Calculations on Ta₆Cu₈Be₁₅ [Fm3̄m] with r2SCAN yield an energy of formation of -0.2 eV per atom.

Calculations on Li2Ni3F8 [C2/m] with r2SCAN+U yield an energy of formation of -2.5 eV per atom.

With r2SCAN+rVV10, we obtain for PbLa₂Br₂ [R3̄m] (no spin) an energy of formation of -1.6 eV per atom.

Calculations on ThSi2-type YSi₂ [I4₁/amd] with r2SCAN yield an energy of formation of -0.6 eV per atom.